Calculated properties

| Formula | Symmetry | Case | Functional | Remark | Result |
|---|---|---|---|---|---|
| ordered Hg0.25Cd0.75S | R3m | - | PBEsol | - | volume 25.0 Å³ per atom |
| D03 Cu3Al | - | -1.5% (110) biaxial strain | PBEsol | - | density of states within about 0.2 eV of the Fermi level 0.261 states/eV per atom; mean Fermi velocity 11.83 10⁵ m/s; energy relative to the unstrained cell 5.721 meV/atom; mean in-plane stress, positive in tension -4.929 GPa |
| Pd3 Sc2 Y1 | P4/mmm | -0.8% (001) biaxial strain | r²SCAN | - | strain normal to the (001) plane 0.702 % |
| Fe2 Mn1 Pt9 | P4/mmm | - | AM05 | not the ground state | computed band gap 0.00 eV |
| Lu2Ni8ZnAu | P-4m2 | - | PBEsol | - | volume 13.0 Å³ per atom |
| As2 Cu1 K4 Rb1 | R-3m | using the RbK4CuSb2 cell parameters | AK13 | doubtful | hole mass (harmonic mean over directions) 3.723 m_e |
| C10H10I4N2Pt | C2/m | - | HISS | doubtful | hole mass (harmonic mean over directions) 1.228 m_e |
| K1 Lu1 Te2 | R-3m | - | HSE06 | doubtful: it includes the strain energy of another functional's geometry | energy of formation -1.54 eV per atom |
| YbSe | Pm-3m | on the lattice of PuSe | PBEsol | without LO-TO splitting | top optical phonon 94 cm⁻¹ |
| Ba3SiS | Imma | - | r²SCAN | - | mean electron mass 0.49 electron masses |
| ordered HgGe0.5Si0.5As2 | C2 | - | PBEsol | - | lattice constant a 8.369 Å; lattice constant b 11.24 Å; lattice constant c 5.918 Å; density 6.763 g/cm³; mean distance to the nearest neighbour 2.452 Å |
| Al3 Co1 Ru2 | Cmmm | - | WC | - | density of states within about 0.2 eV of the Fermi level 0.765 states/eV per atom |
| Pt1 Se4 V1 | C2/m | - | r²SCAN+rVV10 | - | net moment 0.21 μB per atom |
| NbWAgCu | Pmm2 | - | HSE06 | doubtful: it includes the strain energy of another functional's geometry | energy of formation 0.50 eV per atom |
| Cu3 Pd5 | I4mm | using the Ag5Cu3 cell parameters | r²SCAN+D3(BJ)-ATM | - | density of states within about 0.2 eV of the Fermi level 0.980 states/eV per atom |
| Co9 In1 Sn2 | P4/mmm | - | PET-OMat-S (machine-learned potential) | - | energy of formation 0.16 eV per atom |